First-principles data

compound, symmetry, theory, remark, result
Ba3Pd2Ag2Zn4, "P-3m1, No. 164", DFT (r2SCAN), -, 3d orbital population per Zn atom (occupied states) 10; Zn 3d-band center vs. E_F (occupied states) -7.48 eV
Ac2IrTe, "R-3m, No. 166", r²SCAN+rVV10, -, 6d orbital population per Ac atom (occupied states) 2.0; 5f orbital population per Ac atom (occupied states) 0.4; Ac 5f-band center vs. E_F (occupied states) -2.34 eV; 5d orbital population per Ir atom (occupied states) 8.1; Ir 5d-band center vs. E_F (occupied states) -2.20 eV; 5s orbital population per Te atom (occupied states) 1.6
Mo2RhIr, Pmm2, DFT (r2SCAN), -, ε′(633 nm) 13; dielectric loss factor ε″ at 633 nm wavelength 30
C15H17O4P, "P2_1, No. 4", r²SCAN+rVV10, -, convex hull distance ΔE_hull 145 meV/atom; cohesive energy 4.93 eV/atom; D_calc 1.42 g/cm3
BaSrFe4O8, "P-31m, No. 162", r²SCAN+U, -, bulk modulus K 95 GPa
Y3Pd4Si4, "Immm, No. 71", DFT (r2SCAN), -, "absorption cross section per particle volume (C_abs/V) for a small sphere immersed in water, 400 to 700 nm 13 μm²/μm³; absorption cross section per particle volume (C_abs/V) for a small sphere immersed in water, 700 to 1350 nm 6.0 μm²/μm³"
LaNiRhSbAs, "P4/nmm, No. 129", DFT (r2SCAN), -, mean Bader charge on lanthanum atoms 1.57 e; mean Bader charge on nickel atoms -0.20 e; mean Bader charge on rhodium atoms -0.65 e; mean Bader charge on antimony atoms -0.15 e; mean Bader charge on arsenic atoms -0.58 e
Ca3Ag, Cmcm, DFT (r2SCAN), -, average volume per atom 34.3 Å³/atom
Ca3Ni4Si4N3, "I4/mmm, No. 139", DFT (r2SCAN), -, 3d orbital population per Ni atom (occupied states) 8.9; Ni 3d-band center vs. E_F (occupied states) -2.71 eV; 3p orbital population per Si atom (occupied states) 2.6; Si 3p-band center vs. E_F (occupied states) -4.38 eV; 2p orbital population per N atom (occupied states) 4.6; N 2p-band center vs. E_F (occupied states) -3.91 eV
MoCoNi4, "C2/m, No. 12", DFT (r2SCAN), -, mean Bader charge on molybdenum atoms 0.70 e; mean Bader charge on cobalt atoms 0.12 e; mean Bader charge on nickel atoms -0.21 e
Li3DyP2, "P-3m1, No. 164", hybrid DFT (HSE06), 4f levels left out, calculated electronic band gap 0.75 eV
In6SnBi2, "Amm2, No. 38", r²SCAN+rVV10, -, (ρλ)_max (worst transport axis) 19.9 ×10⁻¹⁶ Ω m²